Calculated properties

Ca2MoO4 [Pbca] (no spin) was studied in r2SCAN, where its atomic volume equals 12.9 Å³/atom.
tetragonal Tl₄Sr₈PdNb₁₁O₃₉F [P4, #75] was studied in r2SCANh, where its calculated band gap including spin-orbit coupling equals 2.34 eV, its theoretical density equals 5.90 g cm⁻³ and its decomposition energy ΔE_d (compound minus competing phases) equals 22 meV atom⁻¹.
tetragonal Cu₆GaGe(112) surface [P4/mmm, #123] was studied in r2SCAN, where its workfunction equals 4.83 eV.
orthorhombic CuZnGeO₄ [Imma, #74] was studied in HSE06, where its formation energy per atom equals -1.40 eV atom⁻¹.
Within r2SCAN, orthorhombic VTcSi₄ [Cmmm, #65] is found to have a G of 184 GPa and a modulus of elasticity of 428 GPa.
monoclinic KTl₂In₃Se₆ [C2/m, #12] was studied in r2SCAN+rVV10, where its G equals 23 GPa and its modulus of elasticity equals 60 GPa.
Li3SbSe4 [Pmn21] was studied in r2SCAN+rVV10, where its atomic volume equals 25.0 Å³/atom.
Within r2SCAN, tetragonal Pt₂ZnAl₂Si [I4̄2d, #122] is found to have a magnetic moment per atom of 0.00 μB per atom.
Within r2SCAN, orthorhombic MoTc₂B(112) surface [Cmcm, #63] is found to have a workfunction of 4.85 eV.
Within r2SCAN, tetragonal Mn₂FeCo₅Sn₂ [I4/mmm, #139] is found to have a magnetic moment per atom of 1.91 μB per atom.
Within r2SCAN, SnGe2O6 [P42/mnm] is found to have a theoretical density of 6.49 g cm⁻³, a decomposition energy ΔE_d (compound minus competing phases) of 35 meV atom⁻¹ and an E_coh per atom of 4.88 eV atom⁻¹.
The (100) surface of CdAl3PbAs5 [P1] was studied in r2SCAN, where its surface formation energy equals 0.74 J/m^2.